DFT results

Within G₀W₀@r2SCAN + r2SCAN relaxation energies, a Cu interstitial defect in cubic boron nitride (remark: a lower state may be missing; not converged with the cell's size; less sure for a partly filled d or f shell; the host's gap may be too narrow; not checked against measurements) is found to have a transition level above valence band (+1/-1) of 4.45 eV. A Ti interstitial defect in monoclinic hafnia (net magnetization 0 μB (q = +4), 1 μB (q = +3)) was studied in DD-r2SCAN, where its transition level above valence band (+4/+3) equals 2.53 eV and its transition level below conduction band (+4/+3) equals 4.05 eV.